Within HSE06 ΔSCF on r2SCAN geometries, O on F's site next to Y on Ca's site in CaF2 (Fm-3m) (charge 0, atom: Ca with 1 O at 2.30 Å and 7 F at 2.36 to 2.43 Å, 2.3 Å from the defect) (remark: such values missed their lab check, which had only other elements) is found to have a Ca 2p XPS chemical shift relative to the defect-free host of -0.63 eV.
Ca on Al's site next to Ge on Al's site in wurtzite AlN (P63mc) (charge 0, atom: Ca with 4 N at 2.18 to 2.24 Å, part of the defect) was studied in r2SCAN ΔSCF (remark: such values missed their lab check, which had only other elements), where its Ca 2p core-level binding energy shift relative to substitutional Ca on the Al site in charge state -1 equals 0.58 eV, its initial-state component of the Ca 2p XPS chemical shift, referenced to calcium substituting for aluminum in the -1 charge state equals 0.57 eV and its final-state component of the Ca 2p CLS (vs. Ca_Al with q = -1) equals 0.01 eV.
The Sn_Ga-Ca_Ga complex in β-gallium sesquioxide (charge 0, on the Ga site with 6 O at 1.94 to 2.07 Å, atom: Ca with 6 O at 2.14 to 2.35 Å, part of the defect) was studied in PBEsol ΔSCF on r2SCAN geometries (remark: such values missed their lab check, which had only other elements), where its Ca 2p core-level binding energy shift relative to substitutional Ca on the Ga site in charge state -1 equals 0.42 eV.
Within r2SCAN ΔSCF, the Fᵢ-Ca_Hf complex in monoclinic hafnium(IV) oxide (charge -3, atom: Ca with 7 O at 2.23 to 2.47 Å and 1 F at 2.47 Å, part of the defect) (remark: such values missed their lab check, which had only other elements) is found to have a Ca 2p core-level binding energy shift relative to substitutional Ca on the Hf site in charge state -2 of 0.20 eV, an initial-state component of the Ca 2p XPS chemical shift, referenced to calcium substituting for hafnium in the -2 charge state of 0.21 eV and a final-state component of the Ca 2p CLS (vs. Ca_Hf with q = -2) of -0.01 eV.